Simulation summary

CuLiO2 in No. 115
functional: r2SCAN+U+rVV10
net moment: 0.00 μB/atom

Mg3HgB6O13 in Cmc21
functional: r²SCAN
net moment: 0.00 μB/atom

Al6W in No. 63
functional: GGA-PBEsol
net moment: 0.00 μB/atom

Ni6Ga2O9 in P-31m
functional: HSE
net moment: 0.00 μB/atom